Calculated properties

amorphous BaO on SiGe3 by r²SCAN with hybrid band edges (remark: a learned potential made the glass; this method failed its lab check) -> electron barrier height 1.579 eV
Au2MnIn (space group P2/m) by r²SCAN+SOC -> magnetocrystalline anisotropy energy per unit volume 0.036 MJ/m³, E_MAE 0.017 meV per magnetic atom
delafossite CuFeO2 by HSEsol -> calculated band gap Eg 1.78 eV; vs expt.: band gap 1.5 eV (p-type)
ordered InAs0.875P0.125 (space group F-43m), point defect V_In^{0}, site 16e at 0.13 0.13 0.13, In-rich by r²SCAN+rVV10 (remark: ends as As on In's site beside a vacancy of As) -> defect formation energy 3.17 eV